Calculated properties

crystal  symmetry  case  method  remark  result
CaZnAsCl  R-3m  two-dimensional structure, 2-layer  optB86b-vdW  -  conduction band minimum below the vacuum level 4.14 eV
Au4Ag3Sn2  C2/m  (100) surface plane, t_film = 4.4 Å  DFT (PBEsol)  -  surface energy per unit area 0.90 J/m2
KAuCdS2  P2/c  (010) surface, 5.3 Å film  DFT (PBEsol)  -  conduction band minimum below the vacuum level 2.78 eV
BaMg2AuAg  I4mm  (100) surface, 8.9 Å film  r2SCAN+SOC  -  density of states within about 0.2 eV of the Fermi energy 0.561 states/eV per atom
Sc3Ru3Ge2Si  P-62m  (10-10) surface plane, t_film = 12.0 Å  DFT (PBEsol)  -  surface energy per unit area 2.15 J/m2
MgHfSb  P4/nmm  -  HSE12  -  calculated E_g 0.00 eV
ZrTa3C4  Pmmm  neutral Ta vacancy defect (site 1 of 2), vs. pure elements, 32 atoms/cell  N12  doubtful: it includes the strain energy of another functional's geometry  formation energy E_f 5.69 eV
Hf4NbCN4  R3m  neutral H interstitial, 30-atom cell, from the pure elements  r2SCAN-L  doubtful: it includes the strain energy of another functional's geometry  formation energy E_f 1.29 eV
Ta5Mn4Rh  P4/mmm  -  HSE12s  -  density of states within about 0.2 eV of the Fermi energy 0.494 states/eV per atom
low-temperature CrI3  -  two-dimensional structure, 1-layer  CHGNet 0.3.0+D3(BJ) (machine-learned potential)  -  cleaving energy 0.27 J/m2
V2MoB6  P6/mmm  neutral Mo vacancy defect, 54-atom simulation cell  DFT (PBEsol)  -  density of states within about 0.4 eV of the Fermi energy 0.403 states/eV per atom
Fe3Ni4  Immm  (110) surface, 10.1 Å film  r2SCAN meta-GGA  -  mean nearest-neighbour distance 2.428 Å; z_max − z_min of the slab's atomic positions 8.238 Å; minimum atomic pair distance r_min 2.392 Å
Sr3YZn4  P4/mmm  (110) surface plane, t_film = 10.6 Å  vdW-DF-C09  -  vacuum work function 1.61 eV
Hf2ZrTiSe8  C2/m  two-dimensional structure, 2-layer  HSE06+D3  -  calculated minimum direct band gap 0.803 eV
NaBaIrH6  F-43m  neutral Na-on-Ir antisite, vs. pure elements, 72 atoms/cell  DFT (PBEsol)  -  formation energy E_f 7.89 eV
Y2NiZnO6  R-3  -  r2SCAN meta-GGA  doubtful  orientationally averaged effective hole mass (harmonic average) 1.943 mₑ
Sc4PtAu2Zn  R-3m  (11-20) surface plane, t_film = 7.0 Å  r2SCAN meta-GGA  -  mean nearest-neighbour distance 2.771 Å; z_max − z_min of the slab's atomic positions 4.862 Å; minimum atomic pair distance r_min 2.669 Å
carlfriesite (CaTe3O8)  -  Se incorporated on the O sublattice (site 2 of 4), 1 out of 16  r2SCAN meta-GGA  doubtful: two programs disagree under PBEsol  calculated widest band gap in the vicinity of the Fermi level 1.963 eV; calculated HOMO-LUMO gap 1.963 eV
CsAsH  C2/m  neutral H vacancy defect, vs. pure elements, 54 atoms/cell  MACE-MPA-0 (machine-learned potential)  doubtful: it relaxed to a cell whose proportions differ from the given one's by over 8%  formation energy E_f 0.30 eV
Co5NiCu  R3m  -  EAM (force field)  without LO-TO splitting  highest phonon wavenumber at q = 0 (without LO–TO splitting) 308 cm^-1
BaSe2O5  C2/c  neutral O vacancy defect (site 1 of 3), 32-atom simulation cell  PBE0  -  calculated widest band gap in the vicinity of the Fermi level 3.254 eV; calculated HOMO-LUMO gap 3.254 eV
NiAu5Cu6  Cmmm  neutral Au vacancy defect (site 2 of 3), 36-atom simulation cell  r2SCAN meta-GGA  -  density of states within about 0.4 eV of the Fermi energy 0.357 states/eV per atom
Zr2NbPd  P4/mmm  (110) surface plane, t_film = 9.5 Å  HSE06 hybrid DFT  -  density of states within about 0.2 eV of the Fermi energy 0.806 states/eV per atom
HfZrCoNi  Amm2  (110) surface plane, t_film = 3.8 Å  PET-OMat-S (machine-learned potential)  -  surface energy per unit area 1.76 J/m2